Simulation summary

freestanding HfO2 membrane with (001) faces and 6 cation layers, derived from the polar oIII polymorph (Pca2_1), P along c, 1×2 supercell, 2 × (OH⁻ on the P+ face, H⁺ on the P− face), 1 Ta_Hf and 1 N_O per 52 Å² cell, dopants in the surface cation layer of the P+ face
functional: r2SCAN+rVV10
remark: not checked against measurements; includes a lasting rearrangement of the host
mean doping-induced bond-vector change in cation layer 1 from the positive polar face: 0.21 Å
mean doping-induced bond-vector change in cation layer 2 from the positive polar face: 0.12 Å
mean doping-induced bond-vector change in cation layer 3 from the positive polar face: 0.08 Å
mean doping-induced bond-vector change in cation layer 4 from the positive polar face: 0.03 Å
mean doping-induced bond-vector change in cation layer 5 from the positive polar face: 0.01 Å
mean doping-induced bond-vector change in cation layer 6 from the positive polar face: 0.01 Å

substrate-free Hf0.5Zr0.5O2 film 6 cation layers thick, cut parallel to the (-111) plane of the monoclinic P21/c crystal, Hf and Zr in alternate planes, 2×1 cell, bare, doped with 1 Si for Hf per 88 Å² cell, dopants in the outermost cation layer
functional: r2SCAN+rVV10
remark: not checked against measurements
mean change on doping in the bond vectors of cation layer 1, counted from the face near the dopants: 0.38 Å
mean change on doping in the bond vectors of cation layer 2, counted from the face near the dopants: 0.09 Å
mean change on doping in the bond vectors of cation layer 3, counted from the face near the dopants: 0.04 Å
mean change on doping in the bond vectors of cation layer 4, counted from the face near the dopants: 0.01 Å
mean change on doping in the bond vectors of cation layer 5, counted from the face near the dopants: 0.00 Å
mean change on doping in the bond vectors of cation layer 6, counted from the face near the dopants: 0.00 Å

a free-standing (101) film of 6 cation layers cut from tetragonal (P42/nmc) Hf0.5Zr0.5O2, indexed on a 3.6 × 3.6 × 5.2 Å cell, Hf and Zr in alternate planes, bare, doped with 1 Be for Hf and 1 O vacancy per 45 Å² cell, dopants in the outermost cation layer
functional: r2SCAN+rVV10
remark: not checked against measurements; the doped film is only metastable
mean change on doping in the bond vectors of cation layer 1, counted from the face near the dopants: 0.76 Å
mean change on doping in the bond vectors of cation layer 2, counted from the face near the dopants: 0.22 Å
mean change on doping in the bond vectors of cation layer 3, counted from the face near the dopants: 0.05 Å
mean change on doping in the bond vectors of cation layer 4, counted from the face near the dopants: 0.02 Å
mean change on doping in the bond vectors of cation layer 5, counted from the face near the dopants: 0.01 Å
mean change on doping in the bond vectors of cation layer 6, counted from the face near the dopants: 0.01 Å